Simulation summary

Formula; Space group; Functional; Remark; Magnetic moment per atom [μB/atom]
hexagonal Ru₂FeBa₃O₉; P6₃/mmc; DFT-r2SCAN; -; 0.00
FeGe8As7Te20; Cm; r²SCAN+rVV10; -; 0.00
trigonal Mn₂DyO₆; P3̄1m; DFT-r2SCAN; 4f moments left out; 0.56
cubic Ta₆Ca₄O₁₉; I23; DFT-r2SCAN; -; 0.00